DFT results

| Formula | System | Theory | Remark | d(Cl–Si) in the adsorbate [Å] | d(Si–H) in the adsorbate [Å] |
|---|---|---|---|---|---|
| SiH₂Cl₂ adsorbed on Si-terminated NiSi₂(111) precovered with 8.7 Cl per nm² | periodic surface cell of 1.15 square nanometres | rev-vdW-DF2 | the surface itself rearranges | 2.06 | 1.48 |